r2SCAN+U gives NiSO4 [Pnma] a ΔEf of -1.5 eV/atom. In experiments on NiSO4 (Cmcm), the formation enthalpy is -213 kcal/mol (298 K, dissociation pressure).